DFT results

With DFT-PBEsol, we obtain for InGa3N4 in I-42m an effective mass of electrons of 0.11 m0.
With PBE+D3(BJ), we obtain for β-GaN an effective mass of electrons of 0.14 m0. In experiments on it, the electron mass is 0.15 m_e (zincblende).
Calculations on alpha-GeTe ((0001) plane strained biaxially by -2%) with PW91 yield an effective mass of electrons of 0.46 m0.
With PBE+D3(BJ), we obtain for tetragonal ordered Al0.5Ga0.5P in P-4m2, tetragonal an effective mass of electrons of 0.47 m0.
Calculations on tetragonal PbZnS2 in P-4m2, tetragonal with DFT-PBEsol yield an effective mass of electrons of 0.34 m0.
Calculations on rhombohedral ordered MgSi0.5Ge0.5O3 in R3, rhombohedral with BLYP+D3(BJ) yield an effective mass of electrons of 0.42 m0.
With GLLB-SC, we obtain for marcasite FeS2 (at 5 GPa) (remark: doubtful) an effective mass of electrons of 1.59 m0.
With DFT-PBEsol, we obtain for tetragonal Al2GaN3 in I4/mmm, tetragonal an effective mass of electrons of 0.45 m0.
With PBE+D3(BJ), we obtain for tetragonal Na2HgO2 in I4/mmm, tetragonal (-4.5% biaxial (001) strain at constant perpendicular cell length) an effective mass of electrons of 0.58 m0.
Calculations on Al3PSb2 in I-4m2 with revPBE+D3(BJ) yield an effective mass of electrons of 0.18 m0.
Calculations on monoclinic ordered Ba0.5Sr1.5NBr in Pm, monoclinic with DFT-PBEsol (remark: doubtful) yield an effective mass of electrons of 0.57 m0.
With GLLB-SC, we obtain for c-BN an effective mass of electrons of 0.39 m0.
Calculations on trigonal Y2InN3 in P-3m1, trigonal with optB88-vdW yield an effective mass of electrons of 0.42 m0.
Calculations on wurtzite BP (at 2 GPa) with PBE+D3 yield an effective mass of electrons of 0.35 m0. In the lab, BP (zincblende, F-43m) at ambient pressure shows an electron mass of 0.67 m_e (300 K).
With DFT-r2SCAN, we obtain for 2H-AgGaO2 in P63/mmc an effective mass of electrons of 0.35 m0.
With DFT-PBEsol, we obtain for β-SrCN2 in R-3m, rhombohedral (+1.6% biaxial (0001) strain at constant perpendicular cell length) an effective mass of electrons of 0.59 m0.